DFT results

When WReS$_{3}$Te [P3m1, no. 156] (applied [0001]–[1-100] shear of +1.12%) is calculated with HSE06+D3(BJ), the theoretical band gap is 0.0 eV.
We ran GGA-PBEsol on BiSeO [I4/mmm] (at 6 GPa) (remark: without LO-TO splitting) and found that its highest-frequency Γ mode without LO–TO splitting is 415 cm^-1.
When Nb$_{3}$SeTe$_{8}$ [C2/m, no. 12] is calculated with MS-PBEl (remark: doubtful: it includes the strain energy of another functional's geometry), the heat of formation is -0.2 eV per atom.
We ran EAM (force field) on TiCoNiAl [Pmmm, no. 47] (remark: without LO-TO splitting) and found that its highest-frequency Γ mode without LO–TO splitting is 316 cm^-1.
We ran r²SCAN on In5As4Sb [Imm2] and found that its heat of formation is -0.4 eV per atom.
When Cs2POF5 [I4mm] is calculated with DD-RSH-CAM, the theoretical band gap is 10.1 eV.
We ran PET-MAD-S 1.6 (machine-learned potential) on Cu$_{2}$HgGeS$_{2}$Te$_{2}$ [Fmm2, no. 42] and found that its atomic volume is 24 Å³ per atom.
We ran HSE06 on Nb$_{2}$V$_{3}$Fe [R-3m, no. 166] ((0001) in-plane biaxial strain of -3%) and found that its ΔE vs. the undeformed cell is 25.91 meV/atom and its avg. in-plane stress (+ = tension) is -9.899 GPa.